Simulation summary

| compound | space group | theory | result |
|---|---|---|---|
| MnCo | Pm-3m | r²SCAN | mean energy of the filled manganese 3d states measured from the Fermi level -2.13 eV |
| orthorhombic cesium cobalt uranium sulfide CsCoUS3 | Cmcm, #63 | r2SCAN+rVV10 | mean energy of the filled uranium 5f states measured from the Fermi level -1.02 eV; number of electrons in occupied 3p states per S atom 4.6; mean energy of the filled sulfur 3p states measured from the Fermi level -3.85 eV |
| ZrBr | R-3m | r2SCAN+rVV10 | mean energy of the filled zirconium 4d states measured from the Fermi level -2.42 eV |
| rhombohedral rubidium uranium sulfide RbUS2 | R-3m, #166 | r2SCAN+rVV10 | mean energy of the filled sulfur 3p states measured from the Fermi level -3.89 eV |
| Sr2Ga | I4/mmm | r2SCAN+rVV10 | mean energy of the filled gallium 4s states measured from the Fermi level -5.76 eV |
| monoclinic nickel iron selenide Ni2FeSe6 | C2/m, #12 | r2SCAN+rVV10 | mean energy of the filled iron 3d states measured from the Fermi level -2.38 eV |